tetragonal pentatungsten trisilicide (W5Si3) (I4/mcm), (001) facet
functional: DFT (LDA)
surface energy σ: 2.7 J/m^2

orthorhombic Li5Ir3(001) (Fmmm)
functional: DFT-r2SCAN
remark: perhaps lowered by a distortion
surface energy σ: 0.8 J/m^2

Mg2HgZn2Se5 (C2), (30-2) surface
functional: r²SCAN+rVV10
surface energy σ: 0.5 J/m^2

tetragonal BeAl2SiN4(110) (I-42m)
functional: DFT-r2SCAN
surface energy σ: 2.5 J/m^2

orthorhombic Sr2CaAlO4F(010) (Ima2)
functional: DFT-r2SCAN
surface energy σ: 1.1 J/m^2

orthorhombic InAl2P3(010) (Imm2)
functional: DFT-r2SCAN
surface energy σ: 0.9 J/m^2

orthorhombic Mg5Zn6(111) (Cmmm)
functional: DFT-r2SCAN
surface energy σ: 0.8 J/m^2

hexagonal ScMgIn(30-31) (P-62m)
functional: DFT-r2SCAN
surface energy σ: 1.2 J/m^2

ThCo2Al5 (Immm), (100) surface, no spin
functional: DFT-r2SCAN
surface energy σ: 1.8 J/m^2

monoclinic CaCu2V2O8(001) (P21/c)
functional: r²SCAN+U
surface energy σ: 0.5 J/m^2

CdBe4Te5 (I-4m2), (116) surface
functional: r²SCAN+rVV10
remark: perhaps lowered by a distortion
surface energy σ: 0.6 J/m^2

rhombohedral BiAlO3(0001) (R3m)
functional: DFT-r2SCAN
surface energy σ: 1.1 J/m^2

rhombohedral Ba3O(10-10) (R-3)
functional: DFT-r2SCAN
surface energy σ: 0.1 J/m^2

trigonal Li3Ni4Al2(0001) (P-3m1), spin-restricted
functional: DFT-r2SCAN
surface energy σ: 0.8 J/m^2

cubic Cr3IrN(110) (Pm-3m)
functional: DFT-r2SCAN
surface energy σ: 2.5 J/m^2

hexagonal Zr3Ti2Ge3(10-12) (P63/mcm)
functional: DFT-r2SCAN
surface energy σ: 2.0 J/m^2